Computed values

Within DFT (r2SCAN), a 2D sheet of rhombohedral Ge₆SnSe₈ in R3̄, no. 148 (number of layers: 2) is found to have a hole mass (harmonic mean over directions) of 1.200 m_e. trigonal Li₂HfBr₆ in P3̄1m, no. 162 was studied in r2SCAN+D3(BJ), where its hole mass (harmonic mean over directions) equals 1.038 m_e. Within hybrid DFT (HSE06), monoclinic Ag₂HgSnS₃Te in Cm, no. 8 (remark: doubtful) is found to have a hole mass (harmonic mean over directions) of 0.303 m_e. orthorhombic TiSiC₂ in Pmc2₁, no. 26 was studied in TASK, where its hole mass (harmonic mean over directions) equals 0.509 m_e. GdBiO4 in P21/c was studied in DFT (r2SCAN) (remark: doubtful), where its hole mass (harmonic mean over directions) equals 3.925 m_e. Within rVV10, rhombohedral YBr₃ in R3̄, no. 148 is found to have a hole mass (harmonic mean over directions) of 0.883 m_e. A sheet of W2Mo3S2Se8 in Cm (2 layers) was studied in r2SCAN+D3(BJ), where its hole mass (harmonic mean over directions) equals 1.233 m_e. monoclinic MgAgInSeS₂ in Cm, no. 8 was studied in DFT-PBEsol (remark: doubtful), where its hole mass (harmonic mean over directions) equals 0.909 m_e. monoclinic B₃PAsSb in Cm, no. 8 was studied in SCAN, where its hole mass (harmonic mean over directions) equals 0.248 m_e. A 2D sheet of monoclinic WMoSSe₃ in P2₁/m, no. 11 (number of layers: 1) was studied in r2SCAN+D3(BJ)-ATM, where its hole mass (harmonic mean over directions) equals 0.508 m_e. Within r2SCAN+D3(BJ), monoclinic Hf₂ZrS₂Se₄ in C2/m, no. 12 is found to have a hole mass (harmonic mean over directions) of 0.402 m_e. cubic Ca₂NF in Fd3̄m, no. 227 was studied in N12 (remark: doubtful), where its hole mass (harmonic mean over directions) equals 2.972 m_e. cubic Ti₄Fe₃RuAl₈ in P4̄3m, no. 215 was studied in DFT (r2SCAN), where its hole mass (harmonic mean over directions) equals 0.761 m_e and its energy of mixing from TiRuAl2 and TiFeAl2 in the F-43m structure equals 2.384 meV/atom. Within PBEsol+D3(BJ), a 2D sheet of monoclinic AuI in C2/m, no. 12 (number of layers: 1) is found to have a hole mass (harmonic mean over directions) of 0.337 m_e. Within DFT (LDA), tetragonal Rb₂K₂OBr₂ in I4/mmm, no. 139 (remark: doubtful) is found to have a hole mass (harmonic mean over directions) of 1.313 m_e. Hf3SiO8 in Immm was studied in TASK, where its hole mass (harmonic mean over directions) equals 1.685 m_e. Within DFT (r2SCAN), monoclinic Ag₂TaPO₆ in C2/m, no. 12 (remark: doubtful) is found to have a hole mass (harmonic mean over directions) of 7.216 m_e. Within rVV10, a 2D sheet of monoclinic Hf₃TiS₅Se₃ in Cm, no. 8 (number of layers: 1) is found to have a hole mass (harmonic mean over directions) of 0.356 m_e. orthorhombic AlGaSbAs in Cmmm, no. 65 was studied in mBJ, where its hole mass (harmonic mean over directions) equals 0.249 m_e. Cs2Mg2Zn6AsP5 in Fmm2 was studied in DFT (r2SCAN), where its hole mass (harmonic mean over directions) equals 0.438 m_e and its energy of mixing from CsMgZn3As3 and CsMgZn3P3 in the Pmm2 structure equals 5.189 meV/atom. monoclinic Sc₂SbAsS₆ in Pm, no. 6 was studied in rVV10, where its hole mass (harmonic mean over directions) equals 0.750 m_e, its shear modulus (Hill average) equals 18.41 GPa, its Young's modulus (Hill average) equals 47.50 GPa, its highest zone-centre vibration of the computed cell equals 326.4 cm⁻¹, its energy of mixing from ScSbS3 and ScAsS3 in the P21/m structure equals 5.752 meV/atom and its Poisson's ratio (Hill average) equals 0.290. Y2LuScO6 in P-6m2 was studied in DFT (r2SCAN), where its hole mass (harmonic mean over directions) equals 1.141 m_e. Within DFT (LDA), monoclinic TiSnPtS₄Se₂ in Cm, no. 8 (remark: doubtful) is found to have a hole mass (harmonic mean over directions) of 0.384 m_e. tetragonal AgCdHgAlTe₄ in I4̄, no. 82 was studied in DFT (r2SCAN), where its hole mass (harmonic mean over directions) equals 0.258 m_e, its shear modulus (Hill average) equals 15.60 GPa, its Young's modulus (Hill average) equals 41.79 GPa, its energy of mixing from AgHg2AlTe4 and AgCd2AlTe4 in the I-42m structure equals 0.972 meV/atom, its Poisson's ratio (Hill average) equals 0.340 and its longitudinal speed of sound in a polycrystal equals 3.264 km/s.